DFT results

SnPbSe$_{2}$ (#166), (11$\bar{2}$0) surface plane, slab thickness = 8.5 Å by GGA-PBEsol -> mean nearest-neighbor separation 2.786 Å, film thickness measured between the outermost atomic centers 6.353 Å, separation of the closest pair of atoms 2.753 Å
antimony tritelluride (#166), ultrathin sheet, layer count 3 by PBEsol+D3(BJ) -> EA 4.39 eV
KGeI3 (R3m) by LDA+SOC -> m$_{e}$* 0.26 m_0
BiPdSb (#2) by PET-OMat-S (machine-learned potential) -> bulk modulus B 55 GPa
SnNaP (#36), Si replacing P, at a (10$\bar{1}$0) biaxial strain of +1% (ordered structure's axes), site fraction 1/8 by SCAN (remark: doubtful) -> net magnetic moment of the simulation cell (spin only) 0.259 μ_B, largest on-site spin moment 0.026 μ_B
calcium magnesium tungstate (#14) by r²SCAN -> mean interatomic distance between calcium and its 6 nearest neighbouring atoms 2.445 Å, mean interatomic distance between magnesium and its 6 nearest neighbouring atoms 2.070 Å
Sn$_{3}$C$_{2}$Ge (#156), (11$\bar{2}$0) surface plane, slab thickness = 5.7 Å by GGA-PBE -> density of electronic states g(E) within roughly 0.2 eV on either side of the Fermi level 0.329 states/eV per atom
C15 V$_{2}$Zr, Mn replacing vanadium, on 1 of 16 sublattice sites by r²SCAN (remark: doubtful) -> density of electronic states g(E) within roughly 0.4 eV on either side of the Fermi level 1.450 states/eV per atom
Zn$_{3}$Cd$_{2}$MgO$_{6}$ (#156), neutral vacancy on the Zn sublattice (site 1 of 3), vs. pure elements, 36 atoms/cell by DFT-LDA -> energy of formation 5.94 eV
C15 Cr$_{2}$Nb (#227), Mo replacing Cr, on 1 of 16 sublattice sites by PET-OMat-S (machine-learned potential) -> substitution energy E$_{sub}$ 0.31 eV
VScGe$_{2}$ (#31), (100) surface plane, slab thickness = 5.6 Å by GGA-PBE -> calculated VBM–CBM gap 0.00 eV
Al$_{2}$GaInN$_{4}$ (#82), (100) surface plane, slab thickness = 6.8 Å by HSEsol -> calculated VBM–CBM gap 0.87 eV
NaAgClBr (R3m) by HSE06@PBE -> calculated lowest direct band-gap energy E$_{dir}$ 3.727 eV
HfZrO4 (P21/c), (001) surface, 8.0 Å film by vdW-DF2 -> calculated lowest direct band-gap energy E$_{dir}$ 3.174 eV
NiFeSi (#63) by PET-OMat-S (machine-learned potential) (remark: not the ground state) -> bulk modulus B 185 GPa
GaInP$_{2}$ (#156) by PBE+D3 (remark: doubtful: it includes the strain energy of another functional's geometry) -> E$_{f}$ -0.31 eV per atom